Simulation summary

| Compound | Case | Functional | Nearest-neighbor distance from the molecule's C to surface Ru [angstrom] | Nearest-neighbor distance from the molecule's O to surface Ru [angstrom] | Relative lengthening of the molecule's most elongated C-O bond upon adsorption [%] | Adsorbate net charge from Bader analysis [e] |
|---|---|---|---|---|---|---|
| bare Ru(0001) slab | tricarbonyl(1,3-cyclohexadiene)ruthenium adsorbed, 1.01 nm² supercell | r²SCAN+rVV10 | 2.13 | 2.13 | 9 | -1.49 |